## Al substituting for Si at the interface between GaP and the Si(001) substrate, 1.69 × 10¹⁴ atoms per square centimeter
DFT-r2SCAN results
segregation energy (from the interior of Si): -1.04 eV

## R-3m Bi2Se3(0001) on P4/nmm SrHBr(001)
r2SCAN+rVV10 with HSE06 band edges results
valence offset (film less substrate): 1.05 eV

## Rh₂Sn contact to SiGe (100)
DFT-r2SCAN results
interface energy: -0.24 J/m²

## tetragonal Ga₂AsP (001) [zincblende (100)]/normal spinel MgIn₂S₄ (100) junction
r2SCAN+rVV10 results
work of separation: 0.71 J/m²
shortest distance across: 2.20 Å
interface dipole: -0.60 eV

## ScCu2Ga on BAs(110)
DFT-r2SCAN results
interface energy: 0.29 J/m²

## tetragonal SrGa₄ (112)/tetragonal SnO (001) junction
r2SCAN+rVV10 results
remark: this method failed a lab check: work of separation
work of separation: 0.49 J/m²

## t-HfO₂ (100)/cubic TiPtSn (110) junction
r2SCAN+rVV10 results
work of separation: 1.95 J/m²
shortest distance across: 1.81 Å
interface dipole: -1.72 eV

## Cu₃Au (111) bonded to Sn-terminated orthorhombic perovskite-structured CaSnO₃ (010)
r2SCAN+rVV10 results
remark: this method failed a lab check: a work of adhesion's change between two substrates
work of separation: 1.44 J/m²
work of adhesion (at most twice the metal's surface energy): 1.44 J/m²
contact angle: 97 degrees

## P63mc AlN(10-10) on Fm-3m TiN(100)
r2SCAN+rVV10 results
remark: an idealized interface; this method failed its lab check
inverse interface capacitance with relaxed ions: -1.6 m²/F
added equivalent oxide thickness with relaxed ions: -0.6 Å

## cubic YPt₃ (110)/cubic FeNi₃ (110) junction
r2SCAN+rVV10 results
work of separation: 4.36 J/m²
shortest distance across: 2.40 Å
contact potential: 0.61 eV

## ZrIr₂ contact to Si (111)
r2SCAN with HSE06 band edges results
remark: this method failed its lab check
electron barrier: 0.53 eV
hole barrier: 0.59 eV

## cubic ScNiBi (110)/tetragonal NbO₂ (100) heterostructure
r2SCAN+rVV10 with HSE06 band edges results
valence offset (film less substrate): 1.13 eV
conduction offset (film less substrate): -0.18 eV